Calculated properties

Within DFT-PBE, B2NP in #160 (+3% biaxial strain in the (0001) plane) is found to have a calculated Eg of 0.7 eV. Within DFT-HSE06, GeSc2Te4 in #166 is found to have a calculated Eg of 1.3 eV.